At the DFT-r2SCAN level, orthorhombic HfNiRuZn [Pmmm] shows a reflectance (450 nm) of 51 %, a reflectance (550 nm) of 57 %, a reflectance (633 nm) of 60 % and a reflectance (650 nm) of 59 %.

According to r2SCAN+rVV10, orthorhombic CsTbCdTe3 [Cmcm] has an electron density of states mass of 0.84 m_e, an effective density of conduction states at 300 K of 1.9e+19 per cm³, a distance to the next conduction band of 0.16 eV, a hole mass of 0.49 m_e, a hole density of states mass of 0.73 m_e and an effective density of valence states at 300 K of 1.6e+19 per cm³.